Formula	System	Functional	Remark	Nuclear quadrupole coupling constant C_Q of ¹⁷O [MHz]
amorphous In-Ga mixed oxide with a molar In-to-Ga ratio of 1:5	O atom (bonded to 2 In and 1 Ga at 1.82 to 2.35 Å), non-defective cell, melt-quench realization 8	HSE06 on r²SCAN geometries	such values missed their lab check; a learned potential made the glass	4.46